compound; space group; case; functional; result
calcium bismuth vanadium oxide CaBi₇V₈O₃₂; #1; gap: HSE06, wavelength: 589, thickness: 500; r²SCAN with independent particles and HSE06's gap, at long wavelengths; "long-wave refractive index by independent particles 2.43; long-wave birefringence by independent particles 0.069"
RbMgAs; P4/nmm; -; the study of doping limits (r²SCAN, against HSE06's band edges); "p-type doping limit above the valence-band top -0.49 eV; n-type doping limit below the conduction-band bottom -0.40 eV"
cerium palladium hydride Ce₃Pd₄H₁₂; #229; helium interstitial; DFT-r2SCAN; "binding energy of one added He atom -0.18 eV; volume that one added He atom takes up 1.4 Å³; change of the cell's net moment with one He atom added 0.02 μB"
CdGe₂Li₄Se₅Te₂; #9; -; r²SCAN+rVV10; energy of formation -0.80 eV/atom